First-principles data

r²SCAN gives TiVGe (I4/mmm, #139) a ΔHf of -0.64 eV/atom.